Relaxed structures from a DFT study of an O vacancy near the interface of orthorhombic HfO2(100) on amorphous SiO2

They can include metastable forms and reference structures, such as a clean host or a free molecule. Learned potentials proposed many of the starting structures, and made any amorphous part.

A periodic cell (Hf50O173Si37, charge +1, net moment 1 μB), relaxed in r2SCAN:
260
Lattice="11.2608 0 0 0.0512 11.2991 0 0 0 25.829" pbc="T T T"
O 9.643 7.979 0.005
O 11.162 10.232 0.027
O 6.709 1.082 0.137
O 2.865 6.016 0.164
O 4.931 7.647 0.204
O 9.272 1.911 0.308
O 0.334 6.759 0.327
O 7.235 8.836 0.263
O 4.844 4.128 0.443
O 2.451 10.917 0.379
Hf 2.417 1.84 0.931
Hf 1.086 4.95 0.937
Hf 9.08 4.114 0.95
Hf 3.548 9.288 1.063
Hf 11.259 8.579 1.171
Hf 6.813 10.687 1.235
Hf 4.62 5.882 1.267
Hf 10.434 0.612 1.426
Hf 5.887 2.784 1.359
Hf 8.202 7.378 1.398
O 8.764 10.693 1.744
O 4.236 1.576 1.774
O 10.874 3.681 1.842
O 6.557 6.171 1.872
O 1.858 8.414 1.89
O 0.963 1.085 2.445
O 7.689 3.312 2.425
O 2.035 3.392 2.436
O 5.337 10.044 2.387
O 9.909 7.894 2.547
O 8.871 5.583 2.573
O 4.166 7.876 2.632
O 6.483 1.005 2.72
O 3.258 5.56 2.673
O 11.011 10.185 2.666
O 0.745 6.093 2.95
O 7.498 8.608 3.003
O 3.034 10.658 3.018
O 9.784 1.607 3.121
O 5.314 3.946 3.066
Hf 4.61 0.498 3.583
Hf 0.284 2.832 3.598
Hf 7.043 5.084 3.635
Hf 2.432 7.287 3.594
Hf 9.254 9.652 3.694
Hf 5.646 8.546 3.944
Hf 7.936 1.802 4.007
Hf 3.439 4.043 4.009
Hf 10.285 6.271 4
Hf 1.278 10.827 3.959
O 3.492 1.941 4.454
O 10.315 4.209 4.515
O 5.806 6.479 4.48
O 1.265 8.734 4.5
O 8.081 11.042 4.524
O 0.526 1.274 5.013
O 9.549 8.067 5.043
O 5.062 10.305 5.004
O 7.289 3.549 5.058
O 2.75 5.796 5.12
O 1.687 3.525 5.225
O 8.445 5.799 5.193
O 3.935 8.041 5.234
O 10.688 10.328 5.243
O 6.168 1.287 5.309
O 4.66 4.23 5.746
O 0.178 6.492 5.735
O 6.931 8.774 5.685
O 2.462 11.025 5.72
O 9.141 2.007 5.763
Hf 0.098 8.587 6.242
Hf 2.315 1.777 6.252
Hf 9.091 4.064 6.263
Hf 4.562 6.313 6.254
Hf 6.843 10.837 6.253
Hf 10.353 0.615 6.575
Hf 5.853 2.852 6.645
Hf 1.376 5.106 6.645
Hf 8.113 7.391 6.564
Hf 3.65 9.621 6.583
O 6.41 6.192 7.106
O 1.93 8.486 7.132
O 4.128 1.712 7.172
O 10.919 3.936 7.162
O 8.659 10.772 7.161
O 0.852 1.128 7.582
O 9.888 7.922 7.627
O 5.406 10.179 7.622
O 7.626 3.411 7.701
O 3.166 5.622 7.698
O 8.774 5.652 7.802
O 4.282 7.922 7.837
O 11.034 10.164 7.798
O 6.516 1.129 7.947
O 2.012 3.371 7.939
O 7.522 8.498 8.335
O 9.77 1.714 8.42
O 0.788 6.219 8.362
O 3.081 10.753 8.368
O 5.254 3.91 8.473
Hf 9.224 9.684 8.843
Hf 4.722 0.61 8.912
Hf 0.202 2.866 8.922
Hf 6.939 5.2 8.857
Hf 2.518 7.389 8.865
Hf 1.236 10.789 9.136
Hf 10.187 6.384 9.155
Hf 7.949 1.879 9.281
Hf 3.418 4.017 9.331
Hf 5.694 8.642 9.251
O 5.655 6.515 9.687
O 1.251 8.739 9.666
O 10.272 4.308 9.802
O 3.537 1.949 9.95
O 8.274 11.191 9.939
O 0.645 1.22 10.094
O 9.581 8.125 10.216
O 5.169 10.401 10.202
O 2.749 5.797 10.279
O 10.695 10.33 10.335
O 7.28 3.672 10.36
O 8.374 5.94 10.362
O 3.888 8.149 10.511
O 6.195 1.389 10.58
O 1.608 3.532 10.634
O 6.987 8.908 10.942
O 11.264 6.517 11.009
O 9.092 2.196 11.15
O 4.596 4.211 11.22
O 2.348 10.877 11.157
Hf 0.133 8.619 11.421
Hf 2.185 1.608 11.493
Hf 9.03 4.268 11.462
Hf 4.449 6.383 11.453
Hf 9.961 0.401 11.648
Hf 6.735 10.863 11.63
Hf 8.235 7.53 11.818
Hf 6.013 2.98 11.876
Hf 1.253 5.27 11.878
O 6.369 6.389 12.135
O 1.834 8.177 12.268
Hf 3.358 9.444 12.269
O 10.794 4.003 12.503
O 0.289 1.486 12.585
O 8.442 11.042 12.566
O 3.597 1.406 12.944
O 3.061 5.763 12.904
O 9.88 8.159 12.871
O 10.977 10.288 12.897
O 8.762 5.796 12.953
O 5.108 10.518 12.994
O 4.621 7.787 13.131
O 6.141 1.417 13.175
O 7.391 3.834 13.152
O 1.807 3.331 13.323
Si 0.212 2.86 13.409
Si 6.1 7.259 13.548
O 7.287 8.302 13.514
Si 4.816 0.666 13.742
O 0.793 5.921 13.752
Si 10.329 9.267 14.002
Si 7.776 5.151 14.097
O 2.712 9.905 14.11
Si 2.262 6.148 14.346
Si 2.994 3.502 14.525
O 6.448 6.021 14.58
O 10.872 2.645 14.841
O 0.347 8.712 14.8
Si 1.916 8.959 15.14
O 9.202 9.62 15.105
O 2.6 7.482 15.157
O 2.726 4.9 15.29
O 4.71 0.735 15.369
O 8.653 4.959 15.431
O 2.692 2.297 15.57
O 0.319 0.283 15.951
Si 10.931 1.735 16.184
Si 4.016 1.819 16.386
O 9.463 7.346 16.361
O 4.915 3.192 16.499
O 9.388 1.516 16.601
Si 9.191 8.936 16.595
Si 9.354 5.766 16.667
O 1.847 9.563 16.655
O 10.747 5.011 17.005
Si 0.581 10.456 17.126
O 7.382 3.091 17.209
O 0.462 2.609 17.288
O 7.768 9.147 17.395
O 10.454 9.619 17.375
Si 5.944 3.628 17.684
Si 8.559 2.185 17.815
O 3.664 1.35 17.892
O 8.561 5.584 18.044
Si 10.976 3.808 18.085
O 6.023 5.202 18.08
O 0.936 11.271 18.478
O 9.599 3.125 18.643
O 7.891 1.008 18.683
Si 7.044 8.916 18.863
O 5.498 2.809 18.998
Si 7.274 5.819 18.954
O 5.428 9.067 19.146
Si 4.243 1.858 19.343
O 0.603 4.314 19.308
O 7.271 7.384 19.274
O 1.212 6.897 19.656
O 9.965 0.02 19.906
Si 8.38 0.111 19.933
O 7.768 9.944 19.878
Si 0.299 10.945 19.93
O 4.78 0.584 20.149
O 0.476 9.364 20.099
Si 1.11 5.426 20.334
O 3.255 2.652 20.371
O 7.416 5.042 20.356
O 3.035 8.727 20.351
Si 1.502 8.227 20.545
Si 4.643 8.782 20.562
O 2.585 5.095 20.873
O 0.934 0.476 21.116
O 5.035 4.375 21.162
O 7.982 0.873 21.275
O 5.145 7.427 21.302
Si 3.529 3.914 21.392
Si 6.543 4.614 21.644
O 0.149 5.503 21.64
Si 4.687 0.18 21.719
O 5.015 9.901 21.68
O 1.077 7.911 22.082
O 7.172 3.253 22.221
O 3.241 0.468 22.315
Si 7.225 1.663 22.422
Si 1.669 0.68 22.523
O 5.749 1.028 22.592
O 6.475 5.769 22.784
Si 0.439 6.597 22.805
Si 5.439 7.017 22.845
O 3.355 3.69 22.996
O 1.374 2.151 23.135
O 4.066 6.685 23.622
O 1.239 10.89 23.637
O 10.343 6.758 23.66
O 6.16 8.211 23.704
O 8.109 1.439 23.765
O 1.593 6.18 23.847
Si 2.508 2.855 24.099
Si 2.801 6.943 24.631
O 3.315 1.741 24.929
O 2.627 8.471 25.14
Si 10.139 6.428 25.245
Si 5.868 8.676 25.205
Si 1.15 11.07 25.222
Si 7.908 1.933 25.258
O 1.879 3.576 25.472
O 10.634 4.774 25.499
O 7.409 3.429 25.627
O 5.198 10.102 25.596
O 0.593 1.238 25.753
O 8.596 5.884 25.8

A periodic cell (Hf50O173Si37, charge -1, net moment 1 μB), relaxed in r2SCAN:
260
Lattice="11.2608 0 0 0.0512 11.2991 0 0 0 25.829" pbc="T T T"
O 9.639 7.993 0.002
O 11.149 10.241 0.03
O 6.694 1.093 0.131
O 2.868 6.027 0.169
O 4.926 7.652 0.218
O 9.263 1.914 0.279
O 0.335 6.782 0.323
O 7.23 8.86 0.265
O 4.855 4.162 0.406
O 2.438 10.931 0.38
Hf 2.395 1.858 0.948
Hf 9.066 4.13 0.947
Hf 1.085 4.973 0.962
Hf 3.539 9.314 1.095
Hf 11.246 8.595 1.189
Hf 5.869 2.809 1.346
Hf 4.614 5.885 1.298
Hf 6.801 10.708 1.253
Hf 10.416 0.633 1.436
Hf 8.193 7.398 1.403
O 8.751 10.722 1.737
O 4.219 1.609 1.771
O 10.858 3.693 1.831
O 6.555 6.201 1.863
O 1.847 8.433 1.883
O 0.947 1.105 2.445
O 7.666 3.333 2.404
O 2.011 3.412 2.418
O 5.313 10.063 2.389
O 8.857 5.602 2.564
O 4.146 7.892 2.641
O 9.89 7.917 2.551
O 6.459 1.03 2.71
O 3.203 5.582 2.659
O 10.991 10.209 2.667
O 0.714 6.115 2.939
O 5.285 4.018 3.014
O 7.479 8.643 2.988
O 3.015 10.682 3.01
O 9.761 1.632 3.109
Hf 4.593 0.528 3.601
Hf 0.26 2.858 3.612
Hf 7.034 5.114 3.64
Hf 2.413 7.315 3.619
Hf 9.241 9.674 3.715
Hf 7.914 1.824 4.014
Hf 3.414 4.078 4.016
Hf 10.264 6.294 4.018
Hf 5.633 8.572 3.96
Hf 1.258 10.852 3.978
O 3.471 1.979 4.433
O 10.289 4.23 4.505
O 5.796 6.509 4.463
O 1.234 8.762 4.488
O 8.055 11.065 4.51
O 0.499 1.304 5.014
O 7.261 3.573 5.037
O 9.52 8.094 5.045
O 5.039 10.332 5.006
O 2.727 5.824 5.111
O 1.66 3.557 5.197
O 8.431 5.821 5.196
O 3.918 8.064 5.229
O 10.67 10.358 5.247
O 6.146 1.31 5.285
O 4.644 4.263 5.71
O 0.16 6.525 5.72
O 6.91 8.8 5.678
O 2.448 11.059 5.704
O 9.114 2.028 5.753
Hf 2.289 1.817 6.266
Hf 9.061 4.086 6.289
Hf 4.548 6.343 6.273
Hf 0.064 8.622 6.269
Hf 6.822 10.872 6.268
Hf 10.321 0.646 6.615
Hf 5.829 2.884 6.649
Hf 8.079 7.414 6.595
Hf 3.63 9.655 6.6
Hf 1.348 5.134 6.656
O 4.115 1.728 7.133
O 6.393 6.206 7.091
O 1.909 8.516 7.104
O 8.64 10.787 7.142
O 10.885 3.969 7.155
O 0.838 1.15 7.588
O 9.864 7.936 7.626
O 5.395 10.21 7.627
O 7.606 3.433 7.688
O 3.142 5.658 7.677
O 8.738 5.676 7.824
O 4.267 7.957 7.827
O 10.999 10.193 7.81
O 6.496 1.166 7.921
O 1.982 3.397 7.881
O 0.755 6.243 8.343
O 7.496 8.532 8.324
O 3.063 10.765 8.346
O 9.739 1.738 8.419
O 5.228 3.947 8.405
Hf 4.719 0.643 8.922
Hf 0.196 2.887 8.947
Hf 6.911 5.203 8.902
Hf 2.497 7.436 8.869
Hf 9.187 9.712 8.868
Hf 10.164 6.397 9.187
Hf 1.23 10.83 9.168
Hf 7.895 1.911 9.328
Hf 3.394 4.06 9.324
Hf 5.674 8.692 9.284
O 1.186 8.746 9.63
O 5.675 6.599 9.662
O 10.254 4.329 9.823
O 3.484 1.956 9.855
O 8.176 11.197 9.892
O 0.636 1.266 10.121
O 2.703 5.863 10.225
O 9.552 8.143 10.215
O 5.139 10.451 10.234
O 10.652 10.367 10.348
O 7.252 3.688 10.359
O 8.366 5.945 10.391
O 3.862 8.219 10.497
O 6.131 1.443 10.582
O 1.603 3.576 10.553
O 4.606 4.37 11.027
O 11.267 6.553 11.019
O 6.973 8.922 10.958
O 9.1 2.181 11.13
O 2.249 10.823 11.061
Hf 4.421 6.455 11.416
Hf 0.138 8.648 11.417
Hf 2.288 1.586 11.539
Hf 8.963 4.23 11.49
Hf 6.722 10.928 11.644
Hf 10.023 0.442 11.689
Hf 1.228 5.237 11.83
Hf 8.2 7.526 11.835
Hf 5.723 2.999 12.026
O 6.343 6.381 12.133
O 1.821 8.282 12.294
Hf 3.324 9.585 12.385
O 10.809 3.943 12.479
O 8.46 11.083 12.543
O 0.34 1.457 12.624
O 2.989 5.832 12.77
O 9.881 8.135 12.866
O 10.981 10.273 12.938
O 3.391 0.588 13
O 8.725 5.747 12.975
O 5.991 1.271 13.121
O 5.294 10.261 13.112
O 1.953 3.247 13.154
O 7.324 3.782 13.212
O 4.583 7.737 13.169
Si 0.348 2.873 13.388
Si 6.068 7.222 13.56
O 7.296 8.225 13.556
Si 4.805 0.393 13.805
O 0.836 5.712 13.804
Si 10.332 9.224 14.004
Si 3.45 3.425 14.138
Si 7.728 5.104 14.118
Si 2.329 6 14.317
O 2.754 9.732 14.295
O 6.415 5.989 14.601
O 0.314 8.64 14.841
O 11.072 2.685 14.856
O 3.089 4.778 15.037
O 9.193 9.587 15.099
Si 1.883 8.787 15.24
O 2.939 2.306 15.304
O 2.515 7.293 15.255
O 4.796 0.583 15.433
O 8.627 4.955 15.463
O 0.435 0.262 15.962
Si 11.103 1.748 16.164
Si 4.097 1.802 16.293
O 9.473 7.327 16.418
O 5.089 3.1 16.474
O 9.543 1.55 16.565
Si 9.179 8.919 16.587
Si 9.374 5.734 16.678
O 1.77 9.412 16.759
O 10.775 4.975 16.995
Si 0.569 10.424 17.141
O 0.614 2.613 17.296
O 7.514 3.057 17.283
O 7.747 9.134 17.375
O 10.398 9.659 17.387
Si 6.042 3.544 17.695
O 3.629 1.424 17.818
Si 8.711 2.141 17.81
Si 11.079 3.791 18.074
O 6.088 5.12 18.105
O 8.632 5.543 18.091
O 0.878 11.281 18.488
O 8.06 0.915 18.625
O 9.741 3.059 18.674
Si 7.051 8.892 18.843
O 5.552 2.721 19
Si 7.321 5.783 18.961
O 5.441 9.056 19.145
O 7.27 7.356 19.238
Si 4.218 1.854 19.282
O 0.687 4.336 19.297
O 1.283 6.905 19.669
Si 8.411 0.065 19.944
O 7.784 9.906 19.872
Si 0.323 10.934 19.961
O 4.652 0.536 20.091
O 0.534 9.356 20.094
O 10.036 11.245 20.098
O 3.28 2.677 20.345
Si 1.167 5.436 20.342
O 7.465 5.066 20.396
O 3.079 8.745 20.402
Si 1.552 8.23 20.566
Si 4.689 8.796 20.579
O 2.635 5.112 20.905
O 1 0.485 21.107
O 7.913 0.892 21.215
O 5.083 4.357 21.163
O 5.186 7.441 21.321
Si 3.57 3.909 21.394
O 0.184 5.513 21.634
Si 4.668 0.195 21.679
Si 6.578 4.628 21.667
O 5.091 9.932 21.67
O 1.095 7.919 22.093
O 7.23 3.28 22.247
O 3.251 0.422 22.358
Si 7.211 1.683 22.397
Si 1.685 0.683 22.54
O 5.704 1.119 22.507
O 6.484 5.776 22.811
Si 0.457 6.601 22.813
Si 5.45 7.027 22.869
O 3.389 3.677 22.995
O 1.399 2.163 23.13
O 4.068 6.693 23.622
O 1.211 10.907 23.643
O 8.065 1.402 23.749
O 10.354 6.764 23.657
O 6.159 8.225 23.725
O 1.609 6.184 23.85
Si 2.523 2.868 24.111
Si 2.81 6.957 24.646
O 3.317 1.75 24.942
O 2.636 8.487 25.134
Si 7.894 1.932 25.243
Si 10.141 6.444 25.25
Si 5.855 8.689 25.227
Si 1.134 11.084 25.233
O 1.879 3.595 25.47
O 10.633 4.795 25.5
O 7.408 3.435 25.594
O 5.182 10.114 25.604
O 0.58 1.255 25.75
O 8.592 5.901 25.792

A periodic cell (Hf50O173Si37), relaxed in r2SCAN:
260
Lattice="11.2608 0 0 0.0512 11.2991 0 0 0 25.829" pbc="T T T"
O 9.634 7.987 0.004
O 11.149 10.239 0.03
O 6.693 1.087 0.141
O 2.863 6.024 0.171
O 4.924 7.651 0.216
O 9.259 1.909 0.29
O 0.327 6.77 0.33
O 7.226 8.851 0.269
O 4.846 4.146 0.427
O 2.437 10.925 0.385
Hf 2.399 1.85 0.942
Hf 9.065 4.121 0.946
Hf 1.079 4.961 0.947
Hf 3.535 9.3 1.081
Hf 11.244 8.589 1.182
Hf 4.611 5.883 1.287
Hf 6.798 10.698 1.251
Hf 10.417 0.624 1.433
Hf 5.871 2.796 1.355
Hf 8.191 7.388 1.402
O 8.749 10.709 1.746
O 4.218 1.595 1.781
O 10.858 3.685 1.835
O 6.55 6.187 1.871
O 1.844 8.425 1.889
O 0.945 1.097 2.449
O 7.67 3.323 2.416
O 2.015 3.402 2.429
O 5.315 10.055 2.396
O 8.857 5.592 2.569
O 4.147 7.886 2.641
O 9.89 7.907 2.551
O 6.46 1.019 2.723
O 3.223 5.572 2.668
O 10.992 10.199 2.669
O 0.721 6.104 2.947
O 5.292 3.984 3.043
O 7.479 8.627 2.999
O 3.014 10.673 3.021
O 9.761 1.62 3.118
Hf 4.59 0.514 3.598
Hf 0.262 2.846 3.606
Hf 7.031 5.099 3.639
Hf 2.413 7.302 3.608
Hf 9.237 9.666 3.706
Hf 7.915 1.814 4.016
Hf 3.419 4.061 4.014
Hf 10.265 6.283 4.009
Hf 5.629 8.561 3.957
Hf 1.257 10.842 3.973
O 3.475 1.96 4.455
O 10.291 4.22 4.512
O 5.793 6.495 4.474
O 1.238 8.749 4.496
O 8.057 11.054 4.523
O 0.501 1.291 5.017
O 9.523 8.082 5.045
O 5.039 10.32 5.014
O 7.265 3.562 5.054
O 2.732 5.81 5.113
O 1.663 3.541 5.207
O 8.429 5.811 5.196
O 3.917 8.055 5.237
O 10.666 10.345 5.247
O 6.147 1.3 5.311
O 4.643 4.245 5.731
O 0.161 6.51 5.727
O 6.907 8.789 5.688
O 2.445 11.043 5.72
O 9.115 2.02 5.761
Hf 2.289 1.799 6.263
Hf 9.064 4.077 6.278
Hf 4.55 6.328 6.265
Hf 0.067 8.605 6.255
Hf 6.819 10.855 6.269
Hf 10.318 0.632 6.6
Hf 1.355 5.118 6.645
Hf 8.084 7.402 6.582
Hf 3.631 9.642 6.599
Hf 5.831 2.87 6.658
O 6.395 6.195 7.102
O 1.908 8.511 7.12
O 4.106 1.727 7.177
O 10.893 3.95 7.155
O 8.633 10.782 7.158
O 0.828 1.135 7.586
O 9.862 7.929 7.628
O 5.389 10.202 7.641
O 7.608 3.425 7.71
O 3.144 5.639 7.678
O 8.749 5.664 7.814
O 4.266 7.941 7.834
O 10.993 10.175 7.803
O 1.991 3.374 7.898
O 6.491 1.154 7.956
O 0.763 6.226 8.346
O 7.495 8.518 8.332
O 9.733 1.728 8.423
O 5.235 3.932 8.441
O 3.061 10.769 8.369
Hf 4.71 0.637 8.937
Hf 0.184 2.877 8.923
Hf 6.925 5.199 8.889
Hf 2.496 7.404 8.859
Hf 9.185 9.703 8.863
Hf 1.212 10.79 9.141
Hf 10.169 6.397 9.17
Hf 7.903 1.91 9.33
Hf 3.399 4.029 9.325
Hf 5.675 8.675 9.274
O 1.194 8.726 9.635
O 5.669 6.566 9.67
O 10.248 4.318 9.804
O 8.211 11.205 9.929
O 3.508 1.953 9.968
O 0.606 1.225 10.1
O 2.727 5.817 10.23
O 9.556 8.135 10.215
O 5.128 10.435 10.239
O 10.652 10.344 10.342
O 7.249 3.699 10.407
O 8.371 5.946 10.375
O 3.861 8.18 10.501
O 6.152 1.448 10.614
O 1.573 3.543 10.553
O 11.257 6.529 11.014
O 6.968 8.92 10.951
O 9.094 2.195 11.146
O 4.592 4.266 11.101
O 2.228 10.817 11.097
Hf 4.441 6.406 11.416
Hf 0.128 8.633 11.417
Hf 2.152 1.571 11.492
Hf 9.015 4.253 11.476
Hf 9.969 0.417 11.673
Hf 6.71 10.913 11.652
Hf 1.242 5.242 11.843
Hf 8.209 7.529 11.823
Hf 5.889 3.026 12.036
O 6.355 6.351 12.137
O 1.822 8.223 12.271
Hf 3.336 9.499 12.287
O 10.816 3.97 12.493
O 0.285 1.476 12.613
O 8.434 11.065 12.569
O 3.017 5.817 12.78
O 3.463 0.958 12.91
O 9.875 8.142 12.865
O 10.968 10.278 12.914
O 8.745 5.769 12.964
O 6.043 1.32 13.138
O 1.937 3.268 13.143
O 4.604 7.747 13.13
O 5.196 10.358 13.064
O 7.376 3.796 13.219
Si 0.335 2.883 13.4
Si 6.08 7.224 13.55
O 7.284 8.251 13.527
Si 4.774 0.504 13.769
O 0.843 5.774 13.787
Si 10.331 9.238 14
Si 7.772 5.136 14.127
Si 3.408 3.462 14.198
O 2.732 9.825 14.165
Si 2.334 6.052 14.311
O 6.444 6.004 14.6
O 0.339 8.669 14.805
O 11.063 2.704 14.866
O 3.042 4.826 15.072
O 9.202 9.591 15.104
O 2.572 7.384 15.175
Si 1.912 8.868 15.161
O 4.74 0.643 15.395
O 2.874 2.355 15.353
O 8.667 4.969 15.458
O 0.421 0.286 15.955
Si 11.078 1.762 16.176
Si 4.057 1.837 16.308
O 9.502 7.336 16.411
O 5.051 3.136 16.477
O 9.517 1.564 16.566
Si 9.21 8.928 16.599
Si 9.394 5.75 16.692
O 1.832 9.481 16.68
O 10.788 4.987 17.016
Si 0.609 10.443 17.123
O 0.589 2.611 17.316
O 7.486 3.081 17.256
O 7.784 9.14 17.395
O 10.453 9.652 17.371
Si 6.021 3.574 17.693
O 3.62 1.43 17.826
Si 8.676 2.164 17.805
Si 11.063 3.794 18.096
O 6.08 5.149 18.105
O 8.622 5.561 18.084
O 0.947 11.261 18.482
O 8.011 0.95 18.626
O 9.706 3.081 18.67
Si 7.066 8.904 18.859
O 5.538 2.745 18.995
Si 7.318 5.798 18.967
O 5.451 9.056 19.143
Si 4.217 1.863 19.289
O 0.676 4.322 19.32
O 7.29 7.369 19.261
O 1.265 6.9 19.67
Si 8.418 0.092 19.928
O 7.786 9.933 19.881
Si 0.336 10.934 19.94
O 10.05 11.279 19.989
O 4.667 0.545 20.086
O 0.516 9.355 20.102
O 3.275 2.678 20.351
O 7.46 5.062 20.392
Si 1.16 5.433 20.352
O 3.07 8.739 20.38
Si 1.542 8.227 20.562
Si 4.68 8.791 20.568
O 2.63 5.115 20.912
O 0.985 0.478 21.11
O 7.975 0.908 21.227
O 5.079 4.357 21.168
O 5.173 7.437 21.315
Si 3.566 3.913 21.397
O 0.176 5.51 21.643
Si 4.674 0.193 21.671
Si 6.576 4.627 21.667
O 5.072 9.925 21.663
O 1.1 7.915 22.095
O 3.257 0.44 22.347
O 7.227 3.279 22.251
Si 7.23 1.682 22.394
Si 1.687 0.68 22.533
O 5.73 1.096 22.495
O 6.481 5.777 22.809
Si 0.452 6.602 22.814
Si 5.445 7.026 22.862
O 3.387 3.678 23
O 1.396 2.156 23.133
O 4.065 6.693 23.624
O 1.225 10.9 23.643
O 10.349 6.765 23.66
O 6.154 8.224 23.72
O 8.07 1.403 23.757
O 1.599 6.18 23.858
Si 2.523 2.861 24.107
Si 2.805 6.951 24.642
O 3.319 1.746 24.944
O 2.628 8.48 25.141
Si 7.891 1.928 25.248
Si 10.135 6.438 25.248
Si 5.856 8.685 25.221
Si 1.136 11.079 25.229
O 1.878 3.586 25.47
O 10.627 4.785 25.499
O 7.402 3.429 25.608
O 5.183 10.11 25.607
O 0.581 1.248 25.754
O 8.588 5.894 25.797
